{"formula": "cubic AcTe", "sg": "Fm-3m", "xc": "r2SCAN+rVV10", "density [g/cm³]": 7.92, "energy above competing phases [meV/atom]": -105, "cohesive energy [eV/atom]": 4.91, "states at Fermi level [per eV per atom]": 0.62}
{"formula": "trigonal IrO6RhSr", "sg": "P-31c", "xc": "r2SCAN", "density [g/cm³]": 6.35, "energy above competing phases [meV/atom]": 25, "cohesive energy [eV/atom]": 4.88, "states at Fermi level [per eV per atom]": 0.14}
{"formula": "KB2H7", "sg": "C2", "xc": "r2SCAN", "density [g/cm³]": 0.99, "energy above competing phases [meV/atom]": 46, "cohesive energy [eV/atom]": 3.24}
{"formula": "orthorhombic IIrTe2", "sg": "Pca21", "xc": "r2SCAN+rVV10", "density [g/cm³]": 8.67, "energy above competing phases [meV/atom]": -66, "cohesive energy [eV/atom]": 3.86}